DFT results

* Cu₃AsS₄ (space group P4̄3m): optB88-vdW (remark: doubtful: the average over energy may be far from the value at the Fermi level itself, and can even change the other way) density of states within about 0.4 eV of the Fermi energy 0.390 states/eV per atom
* Sc₂Hf₂Zr (space group R3̄m): MACE-MPA-0 (machine-learned potential) (remark: without LO-TO splitting) highest Γ-point phonon frequency 123 cm^-1
* yttrium dicarbide (YC₂) (space group C2/m): DFT-HSE06 density of states within about 0.4 eV of the Fermi energy 0.078 states/eV per atom
* ZrAuIn (space group P6₃/mmc), (112̄0) face, 9.6 Å thick film: DFT-r2SCAN ⟨d_NN⟩ 2.811 angstrom, separation of the film's two opposite outermost atomic planes 7.896 angstrom, shortest nearest-neighbor distance 2.721 angstrom
* Cs₂KRbAs₆ (space group Fmm2): PET-MAD-S 1.6 (machine-learned potential) enthalpy of formation -0.56 eV/atom
* Fe₂RuIr₈ (space group C2/m): DFT (LDA) (remark: not the ground state) magnetic moment 0.40 μ_B/atom
* Heusler Zr₂TiAl, (110) face, 7.2 Å thick film: DFT-r2SCAN WF 3.99 eV
* Ba3SiO5 (space group I4/mcm), Br substituting for O (next to 6 Ba), 1 in 20: DFT-r2SCAN a 7.436 angstrom, unit-cell edge length c 11.40 angstrom, average distance from the dopant site to its 6 nearest neighbors 3.046 angstrom, lattice volume change on a per-atom basis 4.961 %